Crystal & Symmetry & Theory & Effective mass of electrons [m0] \\
\hline
Ba6P3Cl2 & C2/m & r2SCAN+rVV10 & 0.67 \\